Calculated properties

H2O adsorbed on bare wurtzite ZnO(10-10), coverage 0.75 per nm², intact
functional: RPBE-D3//r2SCAN+rVV10
E_ad (negative values indicate attraction to the surface): -1.14 eV

dimerized (100) surface of Si0.5Ge0.5 with (2×1) periodicity and one hydrogen atom adsorbed on each dimer atom, C atom (in C9H24HfN3; bonded to 3 H and C; one of 3 alike) of the adsorbed product of the step Si-H* + Hf(NEtMe)4 → Si-Hf(NEtMe)3* + HNEtMe, coverage 0.82 × 10¹⁴ cm⁻²
functional: r2SCAN ΔSCF on r2SCAN+rVV10 geometries
remark: not checked against measurements; one random arrangement of the alloy; the product may have lower forms
shift in C 1s binding energy from that of C bonded to 3 H and another C in tetrakis(ethylmethylamino)hafnium vapour: -0.25 eV
initial-state part of the C 1s shift (relative to C bonded to 3 H and C in gaseous Hf(NEtMe)4): 0.85 eV
final-state (screening) part of the C 1s shift (relative to C bonded to 3 H and C in gaseous Hf(NEtMe)4): -1.10 eV

bare GeO2 rutile (110), etch step HBr(g) → Br (on 1 Ge) + H (on 1 O) (HBr splitting its H-Br bond, starting over Ge and O), simulation cell of 1.07 nm²
functional: HSE06-D3(BJ)//r2SCAN+rVV10
remark: not checked against measurements; sensitive to the slab's thickness
energy of the product state with respect to the non-interacting reactants: -1.98 eV

transition structure for the gas-phase conversion of HF and Si(OH)(OSiH3)3 into H2O and SiF(OSiH3)3, singlet path; second reactant: a molecular model of a lone silanol; surface modeled: silica
functional: ωB97X-D3(BJ)
absolute value of the imaginary frequency: 480 cm^-1
overall charge on the first reactant's atoms by Hirshfeld (stockholder) partitioning: -0.04 e

porous organosilicate glass (SiCOH) with two methyl groups to three Si (modelled as Si27C18O45H54), reaction Si-CH3 + H2O → Si-OH + CH4 of one molecule with one Si-CH3 bond, at one 1.84 Å bond picked as typical, with the attacked Si bonded to 3 O and 1 C, and the leaving C to 3 H and 1 Si at angles of 111°, 111° and 112° to the bond
functional: r2SCAN+rVV10
remark: this method missed its lab check on reaction energies; the glass is a bond-switching model
reaction Gibbs energy including by-product desorption to the gas phase at 25 °C and 1 bar of each gas: -1.15 eV
reaction Gibbs energy including by-product desorption to the gas phase at 400 °C and 1 bar of each gas: -1.08 eV
reaction Gibbs energy including by-product desorption to the gas phase at 900 °C and 1 bar of each gas: -0.99 eV

hydroxylated hexagonal La2O3(0001) (10.0 OH/nm²), C atom (in C2H5S; bonded to 2 H, C and S) of reacted EtSH (split into C2H5S (on La) and H (on O)), coverage 0.83 × 10¹⁴ cm⁻²
functional: r2SCAN on r2SCAN+rVV10 geometries
remark: one of several forms of this termination; the surface is metastable, as it has a lower form; other products may be lower; a little less sure, as it converged slowly
q_Bader(C) with the core hole (hole charge included): -1.08 e
change in adsorbate Bader electron population from the ground state to the core-hole state (overestimates electron transfer): 0.15

O vacancy with 2 added F atoms near the amorphous SiO2/amorphous InGaZnO4 interface, depth in a-InGaZnO4 = 3.3 Å, relative to interface 1
functional: r²SCAN
remark: one site in one model; includes a wider rearrangement of the stack; a lower structure may be missing; not checked against measurements
total energy gain from adding 2 free F atoms, with the Fermi level at the top of the valence band of amorphous InGaZnO4: 5.72 eV
binding energy against dissociation into 2 free F atoms (positive = bound), at E_F = E_V + E_g/2 of amorphous InGaZnO4: 7.23 eV
total binding energy with respect to 2 isolated F atoms (positive = stable), Fermi level at the a-InGaZnO4 conduction band edge: 8.74 eV

the reaction C2H5* → CH3* + CH2* on Si-terminated CoSi2(111)
functional: optB88-vdW//rev-vdW-DF2
remark: the same calculation in rev-vdW-DF2 missed its lab check
transition-state energy relative to the adsorbed reactant: 1.79 eV